Computed values

Crystal; System; Theory; Remark; Ga 1s binding energy shift without final-state effects, relative to the Ga average in the defect-free film [eV]; Defect-induced initial-state shift in the Ga 1s binding energy of the same atom [eV]
amorphous InGaZnO4 of low density (5.53 g/cm³); "Ga atom (bonded to 5 O; 3.26 Å from the defect) at an O vacancy (charge +2; the missing O was bonded to 3 In and 1 Ga; nearest metals Ga at 2.1 Å, In at 2.3 Å, In at 2.6 Å, In at 2.6 Å and Ga at 3.3 Å)"; r2SCAN meta-GGA; "not checked against measurements; a learned potential made the glass; includes a lasting rearrangement of the glass; without the cell's charged background, about 0.2 eV higher per unit of positive charge; with the core hole its sign may differ"; 0.35; 0.15
amorphous Ga2O3; "Ga atom (neighbours O at 1.84, 1.89 and 1.90 Å; H at 1.56 Å; nearest metal Ga at 3.03 Å; 1.56 Å from the defect) at an O vacancy holding one H (charge +1; as H on metal; the missing O was bonded to 3 Ga; nearest metals Ga at 1.9 Å, Ga at 2.2 Å, Ga at 2.3 Å, Ga at 3.3 Å and Ga at 3.7 Å)"; r2SCAN meta-GGA; "not checked against measurements; a learned potential made the glass; without the cell's charged background, about 0.2 eV higher per unit of positive charge; with the core hole its sign may differ"; 0.43; 0.08
amorphous In-Ga-Zn-O (In:Ga:Zn = 1:4:1); "Ga atom (bonded to 4 O; 3.92 Å from the defect) at an O vacancy holding one H (charge -1; as H on metal; the missing O was bonded to 1 In and 2 Ga; nearest metals Ga at 1.4 Å, In at 1.9 Å, Ga at 2.1 Å, In at 3.4 Å and Ga at 3.5 Å)"; r2SCAN meta-GGA; "not checked against measurements; a learned potential made the glass; metals trap two of the electrons, and in HSE06 such forms are almost never as stable as charge +1; without the cell's charged background, about 0.2 eV higher per unit of positive charge; with the core hole its sign may differ"; -0.39; -0.12
amorphous In-Ga-Zn-O (In:Ga:Zn = 2:2:1); "Ga atom (with a share of the trapped electrons; neighbours O at 1.87, 1.89 and 1.90 Å; nearest metal In at 2.57 Å; 3.64 Å from the defect) at interstitial H (charge -1; as a hydroxyl; nearest metals Ga at 2.3 Å, In at 2.7 Å, Ga at 2.9 Å, In at 2.9 Å and Ga at 2.9 Å)"; r2SCAN meta-GGA; "not checked against measurements; a learned potential made the glass; metals trap two of the electrons, and in HSE06 such forms are almost never as stable as charge +1; without the cell's charged background, about 0.2 eV higher per unit of positive charge; with the core hole its sign may differ"; -0.16; -0.45
amorphous In-Ga-Zn-O (In:Ga:Zn = 1:3:6); "Ga atom (bonded to 4 O; 3.85 Å from the defect) at an O vacancy holding two H (charge +2; as one H on metal and a hydroxyl; the missing O was bonded to 1 Ga and 3 Zn; nearest metals Ga at 1.8 Å, Zn at 2.1 Å, Zn at 2.3 Å, Zn at 2.8 Å and Zn at 3.3 Å)"; r2SCAN meta-GGA; "not checked against measurements; a learned potential made the glass; the structure isn't a minimum in HSE06; without the cell's charged background, about 0.2 eV higher per unit of positive charge; with the core hole its sign may differ"; 0.14; 0.18
amorphous In-Ga-Zn-O (In:Ga:Zn = 1:3:2); "Ga atom (bonded to 4 O; 2.51 Å from the defect) at interstitial H (charge -1; as a hydroxyl; nearest metals Ga at 2.5 Å, Zn at 2.5 Å, Ga at 2.6 Å, In at 3.0 Å and Zn at 3.4 Å)"; r2SCAN meta-GGA; "not checked against measurements; a learned potential made the glass; metals trap two of the electrons, and in HSE06 such forms are almost never as stable as charge +1; without the cell's charged background, about 0.2 eV higher per unit of positive charge; with the core hole its sign may differ"; 0.45; -0.01
amorphous In-Ga-Zn-O (In:Ga:Zn = 2:3:1); "Ga atom (bonded to 4 O; 3.38 Å from the defect) at an O vacancy holding two H (charge 0; as two H on metals; the missing O was bonded to 2 In, 1 Ga and 1 Zn; nearest metals In at 1.8 Å, Ga at 2.1 Å, Zn at 2.4 Å, In at 2.4 Å and In at 3.4 Å)"; r2SCAN meta-GGA; "not checked against measurements; a learned potential made the glass; with the core hole its sign may differ"; -0.16; -0.04
amorphous In-Ga oxide (In:Ga = 1:5); "Ga atom (bonded to 4 O; 3.86 Å from the defect) at an O vacancy holding two H (charge +2; as one H on metal and a hydroxyl; the missing O was bonded to 1 In and 3 Ga; nearest metals Ga at 1.9 Å, Ga at 2.2 Å, Ga at 2.3 Å, In at 2.5 Å and Ga at 3.6 Å)"; r2SCAN meta-GGA; "not checked against measurements; a learned potential made the glass; without the cell's charged background, about 0.2 eV higher per unit of positive charge; with the core hole its sign may differ"; 0.21; 0.04